[PBEsol on r²SCAN geometries] cubic elemental tantalum (Ta) (Im-3m), substitutional Hf (HfTa) (remark: not checked against measurements): dissolution energy of Hf, referenced to bulk Hf = 0.41 eV
[optB86b-vdW on r²SCAN geometries] hexagonal tantalum(III) nitride (TaN) (P-6m2), Pt on the Ta site (PtTa), rich limits set by the pure elements or spontaneous vacancies, ignoring other compounds (remark: not checked against measurements): Pt impurity formation energy in the Ta-rich limit, referenced to bulk Pt = 4.66 eV, Pt impurity formation energy in the N-rich limit, referenced to bulk Pt = 1.99 eV
[PBEsol on r²SCAN geometries] an extra Rh atom in amorphous SiBCN with 8% H, charge 0, mean over cells' lowest sites (remark: not checked against measurements; the glass is a bond-switching model; the guest binds to a flaw of the glass in some cells; the glass settled further in some cells; charge or spin leaves the guest in some cells): dissolution energy relative to bulk Rh = 0.68 eV, dissolution energy with respect to a free Rh atom = -5.99 eV
[RPBE on r²SCAN geometries] Nb (Im-3m), Cd on Nb's site (remark: not checked against measurements): dissolution energy of Cd, referenced to bulk Cd = 0.47 eV
[RPBE on rescaled r²SCAN geometries] TiAlN2 (I41/amd), I trapped at a vacancy of Al, I next to 6 N and 1 Ti, one Ti atom moved from its own site to a site of Al, including the vacancy's formation, I taken from I2 gas, removed Al referred to the pure element (remark: not checked against measurements): dissolution energy neglecting zero-point vibrations = 10.63 eV, heat of solution with the ZPE correction calculated in r2SCAN = 10.66 eV
[r²SCAN] Mo_i in amorphous As₂Se₃, charge 0, mean over cells' lowest sites (remark: not checked against measurements; a learned potential made the glass; the guest binds to a flaw of the glass in some cells; the glass settled further in some cells): dissolution energy relative to bulk Mo = -0.20 eV, dissolution energy with respect to a free Mo atom = -5.81 eV
[PBEsol on rescaled r²SCAN geometries] Ni3Al (Pm-3m), I trapped at a vacancy of Al, I next to 12 Ni, including the vacancy's formation, I taken from I2 gas, removed Al referred to the pure element (remark: not checked against measurements; run without spin, though r2SCAN would give the crystal moments): dissolution energy neglecting zero-point vibrations = 3.08 eV, heat of solution with the ZPE correction calculated in r2SCAN = 3.10 eV
[RPBE on r²SCAN geometries] cubic columbium carbide (NbC) (Fm-3m), Ge on the C site (GeC) (remark: not checked against measurements; the ideal crystal is unstable in this method): defect formation energy of dissolved Ge, carbon chemical potential from diamond, Ge from its bulk = 3.62 eV
[optB86b-vdW on r²SCAN geometries] cubic zirconium(III) nitride (ZrN) (Fm-3m), Cr on the Zr site (CrZr), rich limits set by the pure elements or spontaneous vacancies, ignoring other compounds (remark: not checked against measurements): Cr impurity formation energy in the Zr-rich limit, referenced to bulk Cr = 3.08 eV, Cr impurity formation energy in the N-rich limit, referenced to bulk Cr = 0.27 eV
[PBEsol on r²SCAN geometries] cubic rhodium aluminide (RhAl) (Pm-3m), Au on the Rh site (AuRh) (remark: not checked against measurements): solution energy of Au relative to bulk Au and bulk Rh = 2.27 eV
[RPBE on r²SCAN geometries] tetragonal niobium trialuminide (NbAl₃) (I4/mmm), Ru on the Al site (RuAl), the lowest of the inequivalent sites, rich limits set by the pure elements or spontaneous vacancies, ignoring other compounds (remark: not checked against measurements): Ru impurity formation energy in the Nb-rich limit, referenced to bulk Ru = 0.51 eV, Ru impurity formation energy in the Al-rich limit, referenced to bulk Ru = 1.07 eV
[r²SCAN+rVV10 on r²SCAN geometries] W_i in amorphous Al₃O₃N, charge +2, Fermi level at mid-gap, mean over cells' lowest sites (remark: not checked against measurements; a learned potential made the glass; the glass settled further in some cells): dissolution energy relative to bulk W = 4.85 eV, dissolution energy with respect to a free W atom = -3.50 eV
[r²SCAN] cubic ruthenium monosilicide (RuSi) (Pm-3m), Au on the Ru site (AuRu), rich limits set by the pure elements or spontaneous vacancies, ignoring other compounds (remark: not checked against measurements; may not be converged with the cell's size): Au impurity formation energy in the Ru-rich limit, referenced to bulk Au = 3.00 eV, Au impurity formation energy in the Si-rich limit, referenced to bulk Au = 2.73 eV
[r²SCAN] B_i in amorphous ZrB₂, relaxed from the largest voids, mean over sites (remark: not checked against measurements; a learned potential made the glass): dissolution energy relative to bulk B = -0.28 eV
[PBE0-D3(BJ) on r²SCAN+rVV10 geometries] amorphous MgSiO3, one triplet O2 molecule, at one cell's lowest site, centred 2.25 Å from the nearest atom of the undisturbed glass, closest contact O to Mg 2.48 Å (remark: not checked against measurements; a learned potential made the glass; the search can miss sites where the gas takes an electron or reacts): incorporation energy E_inc (free-gas reference, negative means bound) = 0.49 eV
[r²SCAN+rVV10 on r²SCAN geometries] Ag_i in a-C:H with 36 at.% H, charge 0, mean over cells' lowest sites (remark: not checked against measurements; the glass is a bond-switching model; charge or spin leaves the guest in some cells; an electronic state is unsure): dissolution energy relative to bulk Ag = 2.02 eV, dissolution energy with respect to a free Ag atom = -1.16 eV
[PBEsol on r²SCAN geometries] hexagonal pentatitanium trisilicide (Ti₅Si₃) (P6₃/mcm), Rh on the Si site (RhSi) (remark: not checked against measurements): solution energy of Rh relative to bulk Rh and bulk Si = 1.37 eV
[RPBE on r²SCAN geometries] NiSi2 (Fm-3m), Zn on Ni's site (remark: not checked against measurements): solution energy of Zn relative to bulk Zn and bulk Ni = 2.92 eV
[r²SCAN on r²SCAN+rVV10 geometries] InGaZnO₄ (amorphous), one Kr atom, at one cell's lowest site, centred 2.09 Å from the nearest atom of the undisturbed glass, closest contact Kr to O 2.74 Å (remark: not checked against measurements; a learned potential made the glass; bonds of the glass change): incorporation energy E_inc (free-gas reference, negative means bound) = 2.59 eV
[r²SCAN] Hf (P63/mmc), Ti on Hf's site (remark: not checked against measurements): dissolution energy of Ti, referenced to bulk Ti = 0.15 eV
[r²SCAN+rVV10 on rescaled r²SCAN geometries] hexagonal tungsten monocarbide (WC) (P-6m2), one N atom captured by the W monovacancy, N next to 5 W and 1 C, host C displaced off the lattice sites, including the vacancy's formation, N taken from NH3 with release of H2, removed W referred to the pure element (remark: not checked against measurements): dissolution energy neglecting zero-point vibrations = 6.88 eV, heat of solution with the ZPE correction calculated in r2SCAN = 6.46 eV
[RPBE on r²SCAN geometries] orthorhombic zirconium disilicide (ZrSi₂) (Cmcm), Co on the Zr site (CoZr) (remark: not checked against measurements): solution energy of Co relative to bulk Co and bulk Zr = 2.76 eV
[PBEsol on r²SCAN geometries] hexagonal niobium diboride (NbB₂) (P6/mmm), Au interstitial (Auᵢ) (remark: not checked against measurements; it pushes an atom of B off its site): dissolution energy of Au, referenced to bulk Au = 9.03 eV
[PBEsol on rescaled r²SCAN geometries] cubic cobalt monosilicide (CoSi) (P2₁3), one S atom captured by the Co monovacancy, S next to 3 Co and 5 Si, including the vacancy's formation, S taken from H2S with release of H2, removed Co referred to the pure element (remark: not checked against measurements): dissolution energy neglecting zero-point vibrations = 4.90 eV, heat of solution with the ZPE correction calculated in r2SCAN = 4.82 eV